| formula | symmetry | system | method | remark | result |
|---|---|---|---|---|---|
| A-type lanthana | - | cobalt at the lanthanum position (Co(La)), charge q = +2, electron spin 3, symmetry ≈ Cs | DD-PBE0 on HSE06 geometries | a lower, rearranged state exists | total net spin on cobalt atoms 3.22 electrons; total net spin on lanthanum atoms 0.02 electrons; total net spin on oxygen atoms 2.76 electrons |
| HZO (HfZrO4) | Pc | cobalt at the hafnium position (Co(Hf)), polar o-phase, layer-ordered Hf/Zr (alternating (001) planes), q = -1, S = 2 state, quasi-C1 symmetry | DD-PBE0 on HSE06 geometries | - | total net spin on cobalt atoms 3.16 electrons; total net spin on hafnium atoms 0.01 electrons; total net spin on oxygen atoms 0.82 electrons; total net spin on zirconium atoms 0.02 electrons |